Calculated properties

Formula; Space group; Method; Calculated band gap [eV]
K8HC13O(OH)7; No. 2; hybrid DFT (HSE06); 0.3
Li2TlCa4InO8; No. 99; hybrid DFT (HSE06); 1.5
ZnAlAsS; No. 31; hybrid DFT (HSE06); 2.5
NaScSiO4; Pnma; hybrid DFT (HSE06); 6.4
LiZnGaS3; No. 8; hybrid DFT (HSE06); 3.4
W3TeSe5; No. 189; hybrid DFT (HSE06); 1.4
BaMn3O6; No. 12; DFT (r2SCAN); 0.0
Na3Cd2SbO6; No. 12; DFT (r2SCAN); 2.2
BaBeTe2; I-42d; hybrid DFT (HSE06); 1.6
WN2; No. 181; r2SCANh; 1.6
mawsonite (Cu6Fe2SnS8); -; hybrid DFT (HSE06); 1.0
Rb4NaVWO4F8; No. 11; hybrid DFT (HSE06); 4.7
La2PbBi; No. 59; r2SCAN+rVV10; 0.0
Sc2HfZr6N9; No. 162; DFT (r2SCAN); 0.0
HfAs2O7; C2; an optimally tuned hybrid with spin-orbit coupling; 7.4
LuSbBr3; P-3; HSE06 with spin-orbit coupling; 1.3